- C vacancy with added 4 H near the interface of nitrided SiO2 on the polar faces of 4H-SiC, 3.8 Å into the 4H-SiC from interface 1, the Si face, (0001), of 4H-SiC against nitrided SiO2: r2SCAN (remark: one site in one model; this method missed its lab check) d(Si-H), q = 0 1.443 angstrom, harmonic Si-H bond-stretching frequency, q = 0 2493 cm⁻¹, anharmonically corrected Si-H stretching frequency, q = 0 2443 cm⁻¹, harmonic Si-D stretching-mode wavenumber in the 0 charge state 1794 cm⁻¹, anharmonic Si-deuterium stretching vibrational frequency in the 0 charge state 1767 cm⁻¹
- atomic Cl adsorbed on Co/Si-terminated CoSi(100) precovered with 0.6 iPr-dad per nm², 1.56 nm² cell, iPr-dad: 1,4-diisopropyl-1,4-diazabutadiene: rev-vdW-DF2 q_ads (Bader) -0.57 e, ΔΦ (after minus before adsorption) 0.38 eV, highest unscaled harmonic adsorbate frequency ω_max 255 cm⁻¹
- h-BN (P63/mmc), vacancy of B, net spin 1 μB at charge 0 and 2 μB at charge -1: HISS (remark: may be a broken-symmetry spin state; such values missed their lab check) vertical optical emission energy, conduction band to defect, charge 0 before capture 3.39 eV, optical ionization energy (vertical) for electron detrapping from charge -1 4.40 eV, vertical photoluminescence energy for hole capture at charge -1 1.86 eV, optical ionization energy (vertical) for hole detrapping from charge 0 2.87 eV
- Ta adatom on a free-standing 1H-MoS2 monolayer with a single top-side S vacancy, biaxially stretched by 6%, where it lands from above, in a periodic sheet of 80 atoms: r²SCAN+rVV10 absolute HOMO level on the vacuum scale, atom side -5.59 eV, LUMO energy referenced to vacuum at the atom-bearing face -5.17 eV
- SnO2 (P42/mnm) with I on 1.04% of the O sites (5.7×10²⁰ cm⁻³), periodic array of neutral dopants, at the undoped r2SCAN lattice, site symmetry m, no spin-orbit coupling: TASK on r²SCAN geometries (remark: not checked against measurements; another form is close in energy, and other methods may prefer it) shift caused by doping in the lowest of the levels split from the top of the valence band -0.065 eV, lowest-sublevel spectral weight of the split valence band edge Ev 67 %, valence band edge shift due to doping (second split component from the bottom) 0.001 eV, Bloch spectral weight of the second level of the split VBM in order of increasing energy 15 %, change on doping of the energy of the third-lowest level split off the valence band edge 0.237 eV, third-lowest split VB-edge level spectral weight 11 %
- elementary step Al(N(CH3)2)(C5H5)* -> Al(C5H5)* + N(CH3)2* over Al-terminated Ni2Al3(10-11): optB88-vdW//rev-vdW-DF2 (remark: the same calculation in rev-vdW-DF2 missed its lab check) forward activation barrier from the adsorbed reactant 0.75 eV
- non-crystalline Ga2O3, reaction Ga-O + H2S → Ga-SH + H-O of one molecule with one Ga-O bond, at one 1.79 Å bond picked for a low transition state and for a low product, with the attacked Ga bonded to 4 O, and the leaving O to 2 Ga at an angle of 103° to the bond: r²SCAN+rVV10 (remark: a learned potential made the glass; other bonds change too; the molecule falls apart with next to no barrier; the attacked bond doesn't fully break) ZPE correction to the reaction energy (from the gas-phase molecule and pristine glass) 0.15 eV
- amorphous In-Zn oxide (In:Zn = 2:1), In atom (bonded to 6 O; 3.84 Å from the defect) at an O vacancy holding one H (charge +1; as H on metal; the missing O was bonded to 2 In and 1 Zn; nearest metals Zn at 1.8 Å, In at 2.1 Å, In at 2.6 Å, In at 3.7 Å and Zn at 3.8 Å): HSE06 on r²SCAN geometries (remark: such values missed their lab check, which had only other elements; a learned potential made the glass; includes a lasting rearrangement of the glass) ¹¹⁵In quadrupole coupling C_Q (eQV_zz/h) 133 MHz
- hafnium at the coincidence-lattice interface of molybdenum (110) with the aluminum-terminated (0001) face of α-phase Al2O3, one solute atom per 0.77 nm², matched at 11:4 surface cells, rotated by 7.1°, Al2O3 strained by 2.4% and -3.9%: RPBE (remark: the same calculation in r2SCAN missed its lab check; an idealized interface, with no sites tried inside the Al2O3; the cell's two interfaces act on each other across the thin layer) free-surface minus interface segregation energy per solute atom (Rice-Wang, negative = embrittling), with the solute on the Mo fracture surface 1.12 eV
- Mg3CdTe4 (No. 215), Rh_Cd, an ordered alloy: HSE06 zero-phonon line for hole capture in charge state -1 1.75 eV, lattice reorganization energy λ (h⁺ capture, initial q = -1) 0.31 eV, average phonon energy for hole capture in charge state -1 22 meV, Huang–Rhys factor (lower bound) for hole capture in the -1 charge state 14.1, classical energy barrier for hole capture by multiphonon emission at charge -1 1.68 eV, emission maximum assuming radiative hole capture by a center of charge -1 1.44 eV
- wurtzite aluminum nitride, Mg_Al-Zr_Al associate, charge -1, spin 1/2, about Cs symmetry, nucleus: Al with 4 N at 1.86 to 1.91 Å, 3.3 Å from the atom with the most spin, mean of 2 alike: r²SCAN on HSE06 geometries aluminum-27 nuclear quadrupole coupling eQV_zz/h -3.15 MHz, atomic spin population (Voronoi partitioning) 0.012 electrons
- p(2×1)-O/Mo(110) (0.5 ML, threefold hollow), C atom (in C12H30HfN3; bonded to 3 H and C; one of 6 alike) of reacted Hf(NEt2)4 (split into C12H30HfN3 (on O) and C4H10N (on Mo)), coverage 0.55 per nm²: RPBE ΔSCF on r²SCAN+rVV10 geometries (remark: its lab check passed, but had no case like this; other products may be lower) EB(C 1s) (EF = 0, calibrated to one experimental line) 284.59 eV
- α-quartz silica (No. 154), B_Si-Li_i associate, charge -1, spin 1/2, about C1 symmetry, nucleus: B with 4 O at 1.43 to 1.50 Å and 1 Li at 2.42 Å, part of the defect, 4.84 Å from the atom with the most spin: r²SCAN on HSE06 geometries (remark: this charge is never the stable one; in a test radical the isotropic part was over 25% off the all-electron value) isotropic ¹¹B hyperfine coupling constant 0.76 MHz, ¹¹B anisotropic hyperfine constant b (A∥ = a + 2b) 0.35 MHz
- amorphous gallium zinc oxide with an atomic Ga:Zn ratio of 1:1, O atom (bonded to 1 Ga and 2 Zn; 2.78 Å from the defect) at interstitial H (charge -1; as H on metal; nearest metals Zn at 1.7 Å, Zn at 1.8 Å, Zn at 2.3 Å, Zn at 2.4 Å and Zn at 2.7 Å): HSE06 on r²SCAN geometries (remark: such values missed their lab check; a learned potential made the glass; usually not the lowest form at this charge; includes a lasting rearrangement of the glass) ¹⁷O NMR quadrupolar coupling parameter C_Q 5.15 MHz
- a-In–Ga–Zn–O with cation ratio In:Ga:Zn = 3:1:1, Zn atom (bonded to 4 O; to 5 O without the defect; 2.43 Å from the defect) at an O vacancy with one H 3.9 Å away (charge +1; as H on metal; the missing O was bonded to 1 In and 3 Zn; the metals nearest to the vacant site are Zn at 2.0 Å, Zn at 2.1 Å, Zn at 2.4 Å, In at 2.5 Å and In at 3.0 Å): HSE06 on r²SCAN geometries (remark: such values missed their lab check; a learned potential made the glass) ⁶⁷Zn C_Q -20.7 MHz
- aqueous Y(OH)F(H2O)-OY(OH)2(H2O) + HCl reaction (Y–O cleavage, Y2O3 cluster model), 3 further explicit waters, etchant at 1 mol/L, its parts already together, a path on which the metal first binds the new group: PBE0-D3(BJ)/SMD//B3LYP-D4 (remark: this method missed its lab check; includes the metal's uptake of water; the metal may hold too few waters; forms with a further bridge, which can be much lower, were left out) ΔGRC relative to isolated reactants (T = 25 °C) -124.7 kJ mol⁻¹, free energy of the Y–Cl bond-forming transition state TS1 relative to the isolated reactants at 25 °C -101.2 kJ mol⁻¹
- O interstitial near the amorphous Al2O3/monolayer MoS2 interface, 0.4 Å into the monolayer MoS2 from interface 1, bonded to 1 S at charge 0, bonded to 2 Al + 1 H at charge -2: HSE06+D3(BJ) (remark: one site in one model; one charge is only metastable; includes a wider rearrangement of the stack; the defect moves or rebonds away from this site; not converged with the cell's size; its depth differs with its charge; this method missed its lab check) (0/-2) charge transition level above the a-Al2O3 VBM 2.87 eV, depth of the (0/-2) defect level below the conduction band edge of amorphous Al2O3 2.57 eV
- Cu_Ga near the a-Al2O3/a-InGa3Zn2O8 interface, 0.4 Å into the amorphous InGa3Zn2O8 from interface 1, at a site bonded to 4 O: HISS (remark: one site in one model; the glass itself may hold the carrier; not converged with the cell's size) (-1/-2) charge transition level above the a-InGa3Zn2O8 VBM 3.22 eV
- amorphous gallium zinc oxide with an atomic Ga:Zn ratio of 1:5, O atom (bonded to 1 Ga and 3 Zn; 3.66 Å from the defect) at interstitial H (charge +1; as a hydroxyl; nearest metals Zn at 2.3 Å, Zn at 2.4 Å, Zn at 2.4 Å, Ga at 2.6 Å and Zn at 3.1 Å): r2SCAN (remark: not checked against measurements; a learned potential made the glass; includes a lasting rearrangement of the glass; without the cell's charged background, about 0.2 eV higher per unit of positive charge; with the core hole its sign may differ) O 1s binding energy shift in the initial-state approximation, relative to the O mean in the pristine film 0.31 eV, change in the atom's initial-state O 1s binding energy on introducing the defect 0.10 eV
- TaC (Fm-3m), free-standing 0.63 nm thick (110) film, 4 atomic layers: RPBE on rescaled r²SCAN geometries density of states at the Fermi level 0.354 states/(eV atom)
- a-In–Ga–Zn–O with cation ratio In:Ga:Zn = 1:1:4, O atom (neighbours Zn at 1.97 Å (which has 3 O), Zn at 1.99 Å (4 O), In at 2.12 Å (6 O), Zn at 2.15 Å (4 O); H at 2.24 Å; 2.04 Å from the defect) at an O vacancy with one H 4.2 Å away (charge -1; as H on metal; the missing O was bonded to 4 Zn; the metals nearest to the vacant site are Zn at 1.5 Å, Zn at 1.7 Å, In at 2.1 Å, Zn at 2.7 Å and Zn at 3.3 Å): HSE06 on r²SCAN geometries (remark: such values missed their lab check; a learned potential made the glass; it may ionize in a larger cell; metals trap two of the electrons, and in HSE06 such forms are almost never as stable as charge +1) ¹⁷O NMR quadrupolar coupling parameter C_Q 2.04 MHz, quadrupole asymmetry parameter η 0.71
- amorphous indium zinc oxide with an atomic In:Zn ratio of 1:1, O atom (bonded to 1 In and 3 Zn; 2.92 Å from the defect) at interstitial H (charge -1; as H on metal; nearest metals Zn at 1.7 Å, Zn at 1.8 Å, Zn at 2.8 Å, Zn at 3.1 Å and In at 3.5 Å): LAK on r²SCAN geometries (remark: such values missed their lab check; a learned potential made the glass; usually not the lowest form at this charge; the sign means little, as η is near 1) ¹⁷O NMR quadrupolar coupling parameter C_Q -2.47 MHz
- bare α-Al2O3(0001), reaction BCl3 → BCl2* + Cl* (dissociative adsorption), 1.37 nm² cell: r²SCAN+rVV10 (remark: this method missed its lab check on barriers) transition-state energy relative to the adsorbed state 0.07 eV, transition state energy with respect to the isolated reactants -2.01 eV
- an N vacancy near the interface of SiO2 on Si3N4 (model 2), 4.9 Å into the amorphous Si3N4 from interface 2, at a site bonded to 3 Si: HSE06 (remark: one site in one model; this method missed its lab check) (+1/-1) charge transition level above the a-Si3N4 VBM 2.38 eV, depth of the (+1/-1) defect level below the conduction band edge of amorphous Si3N4 2.06 eV, (+1/-1) charge transition level above the a-SiO2 VBM 4.99 eV, depth of the (+1/-1) defect level below the conduction band edge of amorphous SiO2 2.48 eV
- CuAu-I ordered InGaAs2 (P-4m2), Pd migration by the interstitial mechanism, an ordered alloy, path: the lowest for long-range travel within one plane, charge 0: r2SCAN (remark: a rival form or path lies close; not checked against measurements) ΔVm (> 0 if the migration barrier rises under compression) 4.4 Å^3, biaxial strain sensitivity of the activation energy for migration, (001) plane, tension positive -13 meV/%, change in migration energy per percent tensile strain, uniaxial stress along [100] of the tetragonal cell -6 meV/%
- Nb segregant at the O-terminated Rh(111)/SiO2(0001) coincidence interface (SiO2 as α-quartz), one solute atom per 0.81 nm², matched at 13:4 surface cells, rotated by 13.9°, SiO2 strained by -1.5% and -1.5%: RPBE (remark: the same calculation in r2SCAN missed its lab check; an idealized interface, with no sites tried inside the SiO2; may depend strongly on the coverage; the fracture surfaces are metastable; the bare oxygen-rich face may have a lower form) free-surface minus interface segregation energy per solute atom (Rice-Wang, negative = embrittling), with the solute on the Rh fracture surface 2.29 eV
- a-In–Ga–Zn–O with cation ratio In:Ga:Zn = 1:3:6, Ga atom (bonded to 4 O; to 5 O without the defect; 3.35 Å from the defect) at interstitial H (charge -1; as H on metal; nearest metals Zn at 1.7 Å, Zn at 1.7 Å, Ga at 2.9 Å, Zn at 3.1 Å and Ga at 3.4 Å): LAK on r²SCAN geometries (remark: such values missed their lab check; a learned potential made the glass; usually not the lowest form at this charge; the sign means little, as η is near 1) gallium-71 quadrupolar coupling C_Q -27.9 MHz
- [WO2(C3H2O4)2]²⁻ anion in water, octahedral, singlet, ligand bound by 4 carboxyl O; ligand, in any protonation state: malonate: ωB97M-V/SMD//B3LYP-D4 with 12 explicit outer waters intrinsic atomic orbital charge summed over the explicit outer waters -0.51 e
- the gas-phase dissociation Co(MeCp)(chd)⁺ → Co(chd)⁺ + MeCp, chd: 1,3-cyclohexadiene: ωB97M-V//ωB97X-D3(BJ) (remark: not checked against measurements; the double hybrid and the other functionals disagree) fragmentation energy at 0 K 3.55 eV
- m-zirconia, S_O, charge -1, spin 1/2, on the O site with 3 Zr at a mean 2.09 Å, about C1 symmetry, nucleus: Zr with 7 O at 2.03 to 2.32 Å, 4.0 Å from the atom with the most spin: DD-PBE0 on HSE06 geometries (remark: not checked against measurements; the sign means little, as η is near 1) ⁹¹Zr quadrupole coupling constant CQ -27.6 MHz
- am-InGaZnO4 with a surface OH concentration of 6.9 per nm², surface O atom (bonded to Ga and In, and to Sn of the adsorbate; 0.4 Å below the adsorbate-free surface's top heavy atom) beside the adsorbed product of the step O-SnMe(NMe2)2* + H2O → O-SnMe(NMe2)(OH)* + HNMe2 (earlier: SnMe(NMe2)3 binds at O-H and loses NMe2 as HNMe2), coverage 0.86 per nm²: r²SCAN+rVV10 (remark: one small patch, and a learned potential made the glass; the surface is metastable, as it has a lower form; the product may have lower forms) bond distance R(O–Ga) 1.97 angstrom, bond distance R(O–In) 2.07 angstrom, O–Sn(ads) bond length 2.06 angstrom
- reaction N2H4* → 2 NH2* on Ru(10-15) precovered with 0.6 cymene per nm², 1.69 nm² cell, cymene: p-cymene: harmonic transition-state theory on optB88-vdW//rev-vdW-DF2 (remark: the same calculation in rev-vdW-DF2 missed its lab check on clean surfaces' barriers; the search may have missed a lower arrangement of the layer) decadic logarithm of the forward rate coefficient in s⁻¹ at 200 °C 9.8, decadic logarithm of the forward rate coefficient in s⁻¹ at 300 °C 10.4, decadic logarithm of the forward rate coefficient in s⁻¹ at 400 °C 10.9, log10 of the reverse rate constant in s⁻¹ at 300 °C, per site at unit coverages -12.5